At the r2SCAN ΔSCF level, a Zn atom (neighbours O at 1.82, 1.84 and 2.01 Å; nearest metal Zn at 2.90 Å; 2.44 Å from the defect) at an O vacancy (charge +2; the missing O was bonded to 2 Ga and 2 Zn; nearest metals Zn at 2.1 Å, Ga at 2.3 Å, Ga at 2.4 Å, Zn at 2.4 Å and Ga at 2.9 Å) in low-density a-InGaZnO4 model with ρ = 5.53 g·cm⁻³ (remark: not checked against measurements; a learned potential made the glass; without the cell's charged background, about 0.2 eV higher per unit of positive charge) shows a Zn 2p chemical shift in binding energy, referenced to the average of all Zn sites in the defect-free film of 0.64 eV.

At the r2SCAN+rVV10 with HSE06 band edges level, a C-for-S substitution in 3R-MoS2 (Wyckoff 3a site, 3-fold coordinated by Mo, mean neighbour distance 2.40 Å) shows an ε(0/-) − Ev of 0.69 eV and an Ec − ε(0/-) of 0.74 eV.

According to RPBE//rev-vdW-DF2, the elementary step H2O(ads) + I(ads) → HI(ads) + OH(ads) on the Al-terminated (110) surface of Al3Ti (remark: not checked against measurements) has a ΔEr (each adsorbed species calculated separately) of 0.58 eV.

At the r2SCAN+rVV10 level, RuO4 adsorbed on a full inhibitor layer of methanesulfonic acid (bound by MeSO3H + OH* → CH3SO3* + H2O; 3.4 per nm²) on a-SiO2 with a surface OH coverage of 4.1 per nm² (surface cell area 1.45 nm²) (remark: not checked against measurements; one patch of a glass that a learned potential made; the slab has a lower form) shows an energy change on adsorption of the intact molecule (negative if bound) of -0.56 eV.